Relaxed structures from a DFT study of B on Ga's site at the Ga core of the 90° Shockley partial in GaSb (F-43m)

They can include metastable forms and reference structures, such as a clean host or a free molecule. Learned potentials proposed many of the starting structures, and made any amorphous part.

Carriers that the clean core traps (288 Ga and 288 Sb atoms, charge -2), relaxed in r2SCAN:
576
Lattice="21.2393 -21.3152 0.0118 23.7565 21.3152 -0.032 0 0 17.3492" pbc="T T T"
Sb 22.118 -18.208 0.016
Ga 24.591 -17.309 0.015
Sb 24.486 -14.653 0.012
Sb 16.968 -14.644 0.011
Ga 19.476 -13.755 0.015
Ga 26.951 -13.718 0.006
Sb 11.876 -11.108 0.02
Sb 19.439 -11.093 0.013
Sb 26.916 -11.078 0.004
Ga 21.948 -10.209 0.01
Sb 21.977 -7.552 0.014
Sb 29.419 -7.568 -0.001
Ga 24.482 -6.658 0.009
Ga 31.909 -6.711 0.016
Ga 9.303 -6.621 0.018
Ga 16.979 -6.65 0.004
Sb 31.932 -4.075 0.003
Sb 9.212 -3.956 0.02
Sb 17.101 -3.988 0
Sb 24.595 -4.004 0.014
Ga 4.15 -3.103 0.018
Ga 19.653 -3.112 0.007
Ga 27.097 -3.096 0.001
Sb 20.003 -0.465 0.008
Sb 27.396 -0.454 0.01
Ga 1.247 0.45 0.042
Ga 22.517 0.451 -0.004
Sb 30.426 3.048 -0.006
Sb 22.855 3.099 0.005
Sb 38.341 3.05 -0.004
Sb 15.516 3.233 0.003
Ga 33.034 3.863 0.037
Ga 25.384 4 0.005
Ga 40.831 4.01 -0.011
Ga 17.997 4.051 0.005
Sb 33.087 6.571 0.007
Sb 18.068 6.684 0.004
Sb 25.502 6.661 0.003
Ga 28.025 7.545 0.006
Ga 35.614 7.505 -0.011
Ga 20.552 7.564 -0.001
Sb 20.575 10.211 -0.002
Sb 28.062 10.21 -0.001
Ga 15.61 11.05 0.015
Ga 23.062 11.107 -0.009
Ga 30.581 11.093 0.007
Sb 15.582 13.683 0.044
Sb 23.024 13.762 -0.015
Sb 30.555 13.764 -0.007
Ga 18.049 14.589 -0.02
Ga 25.515 14.655 -0.014
Sb 25.413 17.312 -0.021
Ga 20.4 18.183 -0.02
Ga 34.42 -3.279 0.118
Sb 3.785 -0.447 0.106
Ga 8.6 0.431 0.082
Ga 14.944 0.675 0.348
Sb 34.819 -0.686 0.492
Ga 12.657 0.664 1.346
Sb 37.495 -0.606 1.931
Sb 13.226 -3.862 2.006
Sb 11.876 3.156 2.028
Sb 30.627 -11.094 2.145
Ga 13.171 -6.551 2.097
Ga 37.993 -3.197 2.141
Ga 15.855 -3.048 2.148
Sb 30.998 -0.477 2.101
Ga 42.531 0.467 2.143
Ga 7.029 4.057 2.126
Ga 14.287 4.148 2.137
Ga 9.416 7.595 2.099
Sb 21.657 17.286 2.143
Ga 24.123 18.193 2.145
Sb 18.383 -18.198 2.178
Ga 20.87 -17.296 2.184
Sb 20.749 -14.643 2.18
Sb 28.189 -14.62 2.157
Ga 15.646 -13.806 2.18
Ga 23.241 -13.756 2.177
Sb 15.645 -11.115 2.173
Sb 23.199 -11.101 2.175
Ga 33.128 -10.282 2.159
Ga 10.62 -10.168 2.191
Ga 18.169 -10.214 2.184
Ga 25.688 -10.2 2.176
Sb 33.115 -7.66 2.161
Sb 25.712 -7.551 2.175
Sb 10.633 -7.468 2.181
Sb 18.205 -7.541 2.192
Ga 35.587 -6.797 2.246
Ga 20.733 -6.663 2.185
Ga 28.206 -6.666 2.165
Sb 5.458 -3.968 2.195
Sb 20.854 -4.001 2.195
Sb 28.294 -4.014 2.166
Ga 23.379 -3.099 2.182
Ga 30.79 -3.138 2.175
Ga 7.965 -3.02 2.234
Sb 16.407 -0.432 2.249
Sb 23.657 -0.446 2.2
Ga 18.9 0.441 2.211
Ga 26.184 0.464 2.163
Sb 4.594 3.101 2.174
Sb 19.149 3.096 2.177
Sb 26.622 3.104 2.175
Ga 36.924 3.837 2.157
Ga 21.646 3.996 2.178
Ga 29.198 3.972 2.17
Sb 29.287 6.646 2.175
Sb 36.875 6.553 2.152
Sb 21.764 6.654 2.169
Sb 14.352 6.758 2.169
Ga 31.838 7.493 2.189
Ga 16.849 7.559 2.173
Ga 24.264 7.558 2.17
Sb 16.857 10.189 2.177
Sb 24.305 10.219 2.165
Sb 31.867 10.192 2.172
Ga 19.331 11.09 2.166
Ga 26.81 11.115 2.165
Sb 19.29 13.736 2.159
Sb 26.787 13.779 2.159
Ga 21.765 14.635 2.155
Ga 29.296 14.682 2.165
Sb 23.79 20.852 2.16
Sb 35.563 -4.17 2.302
Ga 5.091 0.458 2.258
Sb 34.27 2.982 2.251
Sb 7.681 -0.356 2.422
Ga 33.472 0.419 2.473
Sb 12.668 -0.379 3.877
Ga 12.079 -2.974 4.23
Ga 38.697 0.428 4.152
Ga 10.671 4.111 4.227
Sb 16.967 -14.657 4.342
Sb 24.48 -14.656 4.347
Ga 19.476 -13.765 4.346
Ga 26.957 -13.765 4.34
Sb 19.444 -11.103 4.345
Sb 26.906 -11.12 4.339
Ga 14.388 -10.165 4.331
Ga 21.952 -10.216 4.344
Ga 29.388 -10.248 4.322
Sb 21.987 -7.558 4.346
Sb 29.379 -7.618 4.331
Sb 14.406 -7.469 4.306
Ga 31.879 -6.841 4.326
Ga 24.489 -6.656 4.343
Sb 31.872 -4.228 4.316
Sb 39.208 -4.053 4.327
Sb 24.605 -4.001 4.343
Ga 27.111 -3.105 4.335
Sb 27.367 -0.451 4.334
Sb 41.27 -0.464 4.256
Ga 29.868 0.428 4.277
Ga 1.25 0.457 4.336
Sb 15.435 3.1 4.282
Sb 22.861 3.103 4.349
Sb 38.317 3.076 4.31
Sb 8.205 3.229 4.329
Ga 17.925 3.976 4.339
Ga 25.39 4.009 4.34
Ga 40.831 3.996 4.305
Sb 18.039 6.629 4.337
Sb 10.656 6.739 4.253
Sb 25.513 6.673 4.339
Ga 20.526 7.53 4.337
Ga 35.623 7.497 4.33
Ga 13.13 7.603 4.337
Ga 28.037 7.567 4.335
Sb 13.121 10.223 4.339
Sb 20.561 10.184 4.33
Sb 28.086 10.24 4.332
Ga 23.048 11.091 4.333
Ga 30.611 11.142 4.33
Sb 23.012 13.747 4.326
Sb 30.621 13.832 4.326
Ga 18.051 14.616 4.329
Ga 25.501 14.641 4.325
Sb 25.389 17.297 4.317
Ga 20.411 18.2 4.304
Sb 22.125 -18.205 4.352
Ga 24.599 -17.305 4.355
Sb 11.878 -11.114 4.352
Ga 16.952 -6.612 4.359
Ga 9.387 -6.5 4.358
Sb 17.039 -3.939 4.372
Sb 9.414 -3.789 4.362
Ga 4.116 -3.116 4.352
Ga 19.613 -3.091 4.362
Sb 3.761 -0.457 4.357
Sb 19.956 -0.443 4.449
Ga 15.153 0.428 4.4
Ga 22.493 0.455 4.401
Sb 30.425 3.053 4.362
Ga 33.053 3.878 4.433
Sb 33.087 6.58 4.387
Ga 15.622 11.037 4.351
Sb 15.605 13.661 4.373
Ga 34.292 -3.297 4.469
Ga 8.793 0.664 4.696
Sb 33.8 -0.7 4.928
Ga 11.074 0.654 5.7
Sb 31.198 -0.659 6.282
Sb 37.702 -0.484 6.399
Ga 42.502 0.451 6.437
Sb 11.818 3.144 6.376
Ga 9.428 7.58 6.443
Sb 18.357 -18.208 6.514
Ga 20.852 -17.311 6.52
Sb 20.738 -14.653 6.519
Sb 28.188 -14.61 6.525
Ga 23.233 -13.767 6.519
Ga 15.698 -13.75 6.51
Sb 15.672 -11.077 6.495
Sb 23.19 -11.11 6.517
Sb 30.632 -11.099 6.488
Ga 10.621 -10.172 6.52
Ga 18.193 -10.199 6.512
Ga 25.68 -10.214 6.507
Ga 33.119 -10.244 6.518
Sb 25.701 -7.565 6.512
Sb 33.11 -7.62 6.522
Sb 10.632 -7.474 6.523
Sb 18.229 -7.536 6.509
Ga 35.601 -6.801 6.545
Ga 20.754 -6.658 6.514
Ga 28.196 -6.698 6.505
Ga 13.167 -6.555 6.496
Sb 28.264 -4.055 6.509
Sb 5.43 -4.004 6.51
Sb 20.88 -4.001 6.513
Sb 13.214 -3.864 6.487
Ga 30.759 -3.258 6.475
Ga 23.409 -3.099 6.518
Ga 37.961 -3.149 6.479
Ga 7.923 -3.049 6.509
Sb 23.746 -0.451 6.537
Ga 26.259 0.472 6.528
Sb 4.593 3.115 6.514
Sb 19.122 3.088 6.517
Sb 26.618 3.118 6.516
Ga 14.304 4.007 6.467
Ga 21.634 3.986 6.513
Ga 29.175 3.996 6.506
Ga 37.034 3.973 6.511
Ga 7.039 4.07 6.525
Sb 21.756 6.648 6.509
Sb 36.947 6.647 6.497
Sb 14.329 6.656 6.486
Sb 29.28 6.664 6.509
Ga 16.82 7.518 6.503
Ga 24.26 7.546 6.507
Ga 31.818 7.54 6.525
Sb 16.848 10.156 6.512
Sb 24.3 10.207 6.502
Sb 31.858 10.223 6.507
Ga 19.325 11.066 6.496
Ga 26.806 11.098 6.502
Sb 19.296 13.713 6.485
Sb 26.775 13.759 6.494
Ga 21.763 14.643 6.491
Ga 29.28 14.652 6.489
Sb 21.66 17.3 6.478
Ga 24.13 18.206 6.485
Sb 23.812 20.869 6.479
Sb 35.57 -4.176 6.58
Ga 15.807 -3.007 6.565
Sb 7.338 -0.433 6.616
Ga 18.661 0.448 6.608
Ga 4.859 0.453 6.563
Sb 34.515 3.044 6.59
Sb 16.059 -0.347 6.754
Ga 35.234 0.456 6.798
Sb 11.071 -0.41 8.208
Sb 14.445 -7.516 8.642
Sb 39.209 -4.089 8.626
Ga 11.709 -3.004 8.556
Sb 27.565 -0.455 8.625
Sb 41.373 -0.466 8.636
Ga 30.163 0.433 8.605
Ga 38.864 0.4 8.594
Sb 30.48 3.085 8.645
Ga 10.683 4.091 8.563
Sb 10.646 6.718 8.611
Ga 18.052 14.586 8.646
Ga 20.405 18.186 8.646
Sb 22.117 -18.207 8.692
Ga 24.591 -17.308 8.691
Sb 24.487 -14.651 8.687
Sb 16.969 -14.645 8.685
Ga 19.478 -13.754 8.69
Ga 26.953 -13.715 8.681
Sb 11.881 -11.098 8.693
Sb 19.444 -11.089 8.688
Sb 26.92 -11.074 8.679
Ga 14.404 -10.195 8.669
Ga 21.953 -10.205 8.686
Ga 29.412 -10.201 8.657
Sb 29.428 -7.559 8.674
Sb 21.988 -7.545 8.689
Ga 24.497 -6.65 8.686
Ga 31.922 -6.699 8.689
Ga 9.302 -6.621 8.693
Ga 16.983 -6.646 8.681
Sb 31.963 -4.055 8.688
Sb 9.211 -3.956 8.696
Sb 17.106 -3.984 8.677
Sb 24.623 -3.991 8.69
Ga 4.148 -3.103 8.694
Ga 19.66 -3.107 8.688
Ga 27.141 -3.095 8.687
Sb 20.018 -0.46 8.693
Ga 1.242 0.45 8.718
Ga 22.54 0.451 8.692
Sb 38.341 3.046 8.671
Sb 8.266 3.109 8.663
Sb 22.858 3.101 8.685
Sb 15.514 3.234 8.68
Ga 33.083 3.909 8.708
Ga 25.388 4.002 8.689
Ga 40.833 4.006 8.663
Ga 17.993 4.056 8.682
Sb 33.097 6.603 8.678
Sb 18.065 6.688 8.68
Sb 25.503 6.662 8.681
Ga 28.028 7.539 8.685
Ga 35.629 7.519 8.663
Ga 13.13 7.564 8.651
Ga 20.548 7.569 8.675
Sb 13.122 10.19 8.659
Sb 20.572 10.215 8.672
Sb 28.063 10.206 8.675
Ga 15.617 11.03 8.677
Ga 23.06 11.11 8.668
Ga 30.581 11.094 8.682
Sb 15.594 13.657 8.696
Sb 23.022 13.764 8.662
Sb 30.554 13.765 8.668
Ga 25.514 14.658 8.663
Sb 25.41 17.314 8.655
Ga 34.467 -3.274 8.79
Sb 3.782 -0.446 8.781
Ga 8.599 0.43 8.757
Ga 14.937 0.677 9.026
Sb 34.985 -0.691 9.179
Ga 12.652 0.666 10.023
Sb 37.557 -0.649 10.638
Sb 13.226 -3.861 10.681
Sb 11.873 3.158 10.703
Sb 28.188 -14.618 10.832
Sb 15.653 -11.106 10.847
Sb 30.625 -11.091 10.823
Ga 33.122 -10.27 10.837
Sb 33.109 -7.647 10.847
Ga 28.222 -6.651 10.845
Ga 13.172 -6.55 10.772
Ga 38.018 -3.249 10.815
Ga 15.855 -3.046 10.822
Ga 26.338 0.447 10.832
Ga 42.515 0.463 10.821
Sb 4.593 3.102 10.849
Sb 26.651 3.101 10.844
Ga 36.938 3.859 10.83
Ga 7.028 4.058 10.801
Ga 14.285 4.15 10.812
Sb 29.301 6.629 10.843
Sb 36.888 6.57 10.827
Sb 21.762 6.658 10.844
Sb 14.35 6.759 10.845
Ga 9.415 7.598 10.775
Ga 16.847 7.562 10.849
Ga 24.264 7.559 10.847
Sb 24.304 10.219 10.84
Sb 31.868 10.195 10.847
Ga 19.328 11.093 10.84
Ga 26.81 11.114 10.84
Sb 19.287 13.738 10.833
Sb 26.786 13.778 10.835
Ga 21.761 14.639 10.83
Ga 29.295 14.681 10.841
Sb 21.651 17.289 10.818
Ga 24.118 18.195 10.821
Sb 23.78 20.854 10.836
Sb 18.38 -18.198 10.855
Ga 20.868 -17.296 10.86
Sb 20.75 -14.642 10.855
Ga 15.656 -13.795 10.855
Ga 23.243 -13.753 10.852
Sb 23.205 -11.097 10.851
Ga 10.622 -10.166 10.867
Ga 18.176 -10.206 10.859
Ga 25.694 -10.193 10.852
Sb 10.633 -7.467 10.855
Sb 18.215 -7.533 10.867
Sb 25.726 -7.541 10.852
Ga 35.601 -6.85 10.896
Ga 20.745 -6.655 10.86
Sb 35.604 -4.241 10.943
Sb 5.456 -3.969 10.871
Sb 20.876 -3.992 10.869
Sb 28.336 -3.997 10.856
Ga 23.408 -3.091 10.859
Ga 30.843 -3.124 10.877
Ga 7.962 -3.02 10.909
Sb 31.158 -0.47 10.865
Sb 16.406 -0.431 10.922
Sb 23.763 -0.444 10.857
Ga 18.897 0.445 10.884
Ga 5.088 0.458 10.933
Sb 34.301 3.027 10.917
Sb 19.148 3.101 10.852
Ga 29.229 3.948 10.86
Ga 21.646 4.001 10.853
Ga 31.845 7.497 10.869
Sb 16.854 10.192 10.854
Sb 7.679 -0.356 11.096
Ga 33.672 0.438 11.127
Sb 12.665 -0.38 12.551
Ga 12.077 -2.975 12.904
Sb 41.255 -0.464 12.94
Ga 38.681 0.436 12.878
Ga 10.67 4.112 12.902
Sb 10.655 6.74 12.928
Sb 22.125 -18.204 13.028
Ga 24.6 -17.302 13.03
Sb 16.968 -14.656 13.018
Sb 24.482 -14.652 13.022
Ga 19.478 -13.762 13.021
Ga 26.959 -13.757 13.016
Sb 11.881 -11.111 13.028
Sb 19.448 -11.1 13.02
Sb 26.913 -11.11 13.016
Ga 14.391 -10.161 13.005
Ga 21.957 -10.212 13.019
Ga 29.393 -10.228 12.999
Sb 21.997 -7.553 13.021
Sb 29.395 -7.595 13.014
Sb 14.409 -7.466 12.98
Ga 31.886 -6.777 13.013
Ga 16.955 -6.609 13.032
Ga 24.501 -6.648 13.02
Ga 9.387 -6.501 13.033
Sb 31.928 -4.16 13.036
Sb 39.212 -4.065 13.02
Sb 24.631 -3.994 13.02
Sb 17.044 -3.936 13.042
Sb 9.412 -3.79 13.036
Ga 4.113 -3.116 13.027
Ga 19.62 -3.087 13.029
Ga 27.142 -3.092 13.027
Sb 3.757 -0.457 13.032
Sb 27.483 -0.449 13.037
Ga 1.245 0.456 13.012
Ga 22.53 0.45 13.041
Sb 15.434 3.1 12.955
Sb 22.871 3.102 13.015
Sb 38.311 3.086 12.992
Sb 8.204 3.229 13.003
Ga 17.922 3.982 13.013
Ga 25.404 3.998 13.013
Ga 40.829 3.996 12.984
Sb 18.036 6.636 13.015
Sb 25.518 6.665 13.007
Ga 20.525 7.534 13.011
Ga 35.626 7.501 13.006
Ga 13.128 7.606 13.011
Ga 28.044 7.555 13.005
Sb 13.119 10.226 13.013
Sb 20.558 10.187 13.005
Sb 28.088 10.23 13.001
Ga 15.621 11.038 13.032
Ga 23.045 11.093 13.008
Ga 30.612 11.138 13.008
Sb 23.009 13.749 13.001
Sb 30.62 13.829 13.001
Ga 18.049 14.605 13.009
Ga 25.499 14.642 12.999
Sb 25.385 17.298 12.992
Ga 20.408 18.2 12.984
Ga 34.396 -3.298 13.087
Sb 19.98 -0.44 13.103
Ga 15.15 0.428 13.071
Ga 30.036 0.376 13.121
Sb 30.448 3.038 13.055
Ga 33.055 3.879 13.11
Sb 33.094 6.581 13.064
Sb 15.6 13.66 13.057
Sb 34.027 -0.731 13.43
Ga 8.793 0.664 13.37
Ga 11.073 0.655 14.375
Sb 11.818 3.144 15.049
Sb 37.706 -0.496 15.121
Ga 42.497 0.45 15.12
Ga 14.304 4.007 15.141
Ga 9.427 7.582 15.117
Sb 18.356 -18.208 15.192
Ga 20.851 -17.311 15.195
Sb 20.739 -14.652 15.195
Sb 28.188 -14.609 15.199
Ga 15.694 -13.754 15.185
Ga 23.235 -13.763 15.193
Sb 15.67 -11.08 15.17
Sb 23.195 -11.105 15.192
Sb 30.632 -11.097 15.162
Ga 10.622 -10.173 15.197
Ga 18.191 -10.201 15.185
Ga 25.685 -10.202 15.182
Ga 33.118 -10.237 15.191
Sb 25.713 -7.551 15.19
Sb 33.107 -7.614 15.197
Sb 10.632 -7.475 15.198
Sb 18.227 -7.538 15.181
Ga 35.597 -6.789 15.232
Ga 20.752 -6.659 15.185
Ga 28.208 -6.662 15.184
Ga 13.167 -6.555 15.17
Sb 5.43 -4.004 15.183
Sb 20.877 -4.003 15.182
Sb 28.31 -4.018 15.198
Sb 13.215 -3.863 15.16
Ga 37.964 -3.156 15.174
Ga 23.405 -3.101 15.184
Ga 30.788 -3.103 15.169
Ga 7.923 -3.05 15.183
Ga 15.808 -3.007 15.235
Sb 23.737 -0.453 15.193
Sb 31.401 -0.544 15.193
Ga 4.859 0.453 15.236
Ga 26.247 0.461 15.182
Sb 4.594 3.115 15.188
Sb 19.125 3.088 15.186
Sb 26.625 3.109 15.189
Ga 21.638 3.983 15.179
Ga 29.185 3.996 15.191
Ga 37.015 3.967 15.193
Ga 7.039 4.071 15.199
Sb 21.758 6.646 15.179
Sb 36.942 6.641 15.173
Sb 14.33 6.656 15.159
Sb 29.28 6.663 15.184
Ga 16.818 7.525 15.183
Ga 24.264 7.542 15.176
Ga 31.82 7.532 15.204
Sb 16.844 10.166 15.198
Sb 24.301 10.203 15.172
Sb 31.86 10.217 15.184
Ga 19.324 11.066 15.174
Ga 26.807 11.094 15.171
Sb 19.293 13.712 15.167
Sb 26.775 13.756 15.164
Ga 21.759 14.644 15.167
Ga 29.28 14.651 15.163
Sb 21.657 17.301 15.159
Ga 24.127 18.207 15.163
Sb 23.809 20.869 15.157
Sb 35.569 -4.168 15.266
Sb 7.338 -0.434 15.29
Ga 18.669 0.447 15.264
Sb 34.499 3.028 15.269
Sb 16.065 -0.347 15.419
Ga 35.227 0.441 15.435
Sb 11.072 -0.41 16.882
Ga 11.71 -3.004 17.23
Ga 29.939 0.399 17.195
Ga 10.685 4.091 17.237
Ga 14.398 -10.201 17.343
Ga 29.406 -10.207 17.33
Sb 14.441 -7.521 17.316
Sb 39.202 -4.088 17.323
Sb 41.375 -0.469 17.322
Ga 38.88 0.414 17.281
Sb 8.267 3.11 17.337
Sb 10.647 6.718 17.284
Ga 13.132 7.562 17.323
Sb 13.124 10.188 17.328
